## reaction W((CH3)3CN)2(N(CH3)2)2(g) + 2 NH3(g) → W(s) + 3 HN(CH3)2(g) + 3 CH3NCH2(g)
ωB97M-V with measured sublimation enthalpies results
remark: this method missed its lab check
ΔH_298K for the reaction: 4.16 eV